{"formula": "trigonal AlN3ScY", "sg": "P3m1, No. 156", "xc": "PBEsol", "remark": "doubtful: the gap is so narrow that the bands may be inverted", "electron effective mass [m_e]": 0.27}
{"formula": "orthorhombic HfO8Zr3", "sg": "Pmm2, No. 25", "xc": "WC", "electron effective mass [m_e]": 0.78}
{"formula": "GaBP2", "sg": "P-4m2", "xc": "r²SCAN+rVV10", "electron effective mass [m_e]": 0.26}
{"formula": "ScGaAl2N4", "sg": "P-42m", "case": "+2.25% shear strain between [001] and [100]", "xc": "PBEsol", "electron effective mass [m_e]": 0.32}
{"formula": "monoclinic MgO5Zn4", "sg": "Cm, No. 8", "case": "(100) biaxial strain, ε = -2.4%", "xc": "PBE", "remark": "doubtful: the differences between the cells may be largely numerical noise or rounding", "electron effective mass [m_e]": 0.19}
{"formula": "trigonal Se", "sg": "P3_121, No. 152", "case": "uniaxial strain ∥ [11-20]: +2%, transverse dimensions constant", "xc": "r²SCAN+D3(BJ)", "remark": "doubtful: it relaxed to a cell whose proportions differ from the given one's by over 8%", "electron effective mass [m_e]": 0.23}
{"formula": "tetragonal HfSe8Zr3", "sg": "I-42m, No. 121", "xc": "r2SCAN", "electron effective mass [m_e]": 0.27}
{"formula": "orthorhombic N2OSi2", "sg": "Cmc2_1, No. 36", "case": "(010) plane strained biaxially by +2.4%, remaining dimensions unchanged", "xc": "mBJ", "electron effective mass [m_e]": 0.47}
{"formula": "hexagonal MoSe4W", "sg": "P-6m2, No. 187", "case": "(0001) plane strained biaxially by +2%, remaining dimensions unchanged", "xc": "GFN1-xTB (tight binding)", "electron effective mass [m_e]": 0.94}
{"formula": "trigonal AlGaN2", "sg": "P3m1, No. 156", "case": "(0001) biaxial strain, ε = -3.6%", "xc": "PBE", "electron effective mass [m_e]": 0.25}
{"formula": "HfSiO4", "sg": "R-3m", "case": "+1.5% biaxial strain in the (0001) plane, other dimensions held", "xc": "r2SCAN", "electron effective mass [m_e]": 0.65}
{"formula": "MgZnO2", "sg": "R-3m", "xc": "RPBE", "electron effective mass [m_e]": 0.26}
{"formula": "monoclinic BiCdClO2", "sg": "P2_1/m, No. 11", "case": "-0.5% [001] uniaxial strain", "xc": "PBE+D3", "electron effective mass [m_e]": 0.66}
{"formula": "trigonal C2SiZr", "sg": "P3m1, No. 156", "xc": "PBEsol", "electron effective mass [m_e]": 0.92}
{"formula": "cubic H6MgTl2Zn", "sg": "Fm-3m, No. 225", "xc": "mBJ", "electron effective mass [m_e]": 0.29}
{"formula": "monoclinic Al3BN2P2", "sg": "Pm, No. 6", "xc": "PBE", "electron effective mass [m_e]": 0.37}
{"formula": "YAlB2N4", "sg": "P3m1", "xc": "LDA", "electron effective mass [m_e]": 0.46}
{"formula": "MoS2", "case": "2D sheet, in-plane strain: +2.4%, biaxial", "xc": "WC+SOC", "electron effective mass [m_e]": 0.37}
{"formula": "hexagonal CFKO3Sr", "sg": "P-6m2, No. 187", "case": "lattice fixed to that of KCaCO3F", "xc": "PBE", "electron effective mass [m_e]": 0.61}
{"formula": "monoclinic Ag2O2Pb", "sg": "C2/c, No. 15", "case": "(001) plane strained biaxially by +3%, remaining dimensions unchanged", "xc": "vdW-DF-cx", "remark": "doubtful: the k-points may have missed a band edge, or a crossing of bands", "electron effective mass [m_e]": 0.54}
{"formula": "Al3GaSb2As2", "sg": "Cmm2", "case": "+3.6% biaxial strain in the (001) plane, other dimensions held", "xc": "SCAN", "remark": "doubtful", "electron effective mass [m_e]": 0.12}
{"formula": "orthorhombic Bi2O6PbZr", "sg": "Pmm2, No. 25", "xc": "r2SCAN", "electron effective mass [m_e]": 0.57}
{"formula": "Ta3VO10", "sg": "Pm", "case": "-1.5% biaxial strain in the (001) plane", "xc": "PBEsol", "electron effective mass [m_e]": 2.35}
{"formula": "monoclinic Cd3Se2Te2Zn", "sg": "Pm, No. 6", "xc": "r2SCAN", "electron effective mass [m_e]": 0.11}